{"formula": "a-InGaZnO4 at a low density of 4.75 g/cm³", "case": "O atom (of those within 4 Å) whose 1s level changes most at an O vacancy (charge +2)", "xc": "LAK with a full core hole on r²SCAN geometries", "remark": "such values missed their lab check; a learned potential made the glass; some sites include a lasting rearrangement of the glass", "onset of the O K-edge absorption (where the cross-section reaches 0.25 Mb, with 1 eV broadening, calibrated to ZnO's measured peak, mean over 15 sites) [eV]": 531.49, "onset of the O K-edge absorption (where the cross-section reaches 0.25 Mb, with 1 eV broadening, calibrated to ZnO's measured peak, lowest of 15 sites) [eV]": 529.71, "onset of the O K-edge absorption (where the cross-section reaches 0.25 Mb, with 1 eV broadening, calibrated to ZnO's measured peak, highest of 15 sites) [eV]": 532.25, "scatter (1σ) of the onset of the O K-edge absorption (over 15 sites) [eV]": 0.75, "centroid of the O K-edge absorption (over 528 to 548 eV, with 1 eV broadening, calibrated to ZnO's measured peak, mean over 15 sites) [eV]": 538.42, "centroid of the O K-edge absorption (over 528 to 548 eV, with 1 eV broadening, calibrated to ZnO's measured peak, lowest of 15 sites) [eV]": 538.02}